r²SCAN run on SrRhGe (P213, No. 198) finished: heat of formation = -0.71 eV/atom
r²SCAN run on Y2NiRu3 (R-3m, No. 166) finished: heat of formation = -0.34 eV/atom